Simulation summary

Ga2NAs [No. 115], neutral Ga-on-As antisite defect, 32-atom cell, from the pure elements by PBE+D3(BJ) (remark: doubtful: it includes the strain energy of another functional's geometry) → defect formation enthalpy ΔH_f 1.15 eV
sulvanite-type Cu3TaSe4, neutral Se-site vacancy, 32-atom cell, from the pure elements by PBEsol (remark: doubtful: it includes the strain energy of another functional's geometry) → defect formation enthalpy ΔH_f 4.07 eV
Ga6PAs5 [No. 156], neutral As-site vacancy (site 1 of 5), 36-atom cell, from the pure elements by SevenNet-l3i5 (machine-learned potential) → defect formation enthalpy ΔH_f 2.56 eV
ordered Al0.75Ga0.25P [No. 215], neutral interstitial P, 32-atom cell, from the pure elements by PET-OMat-S (machine-learned potential) → defect formation enthalpy ΔH_f 3.18 eV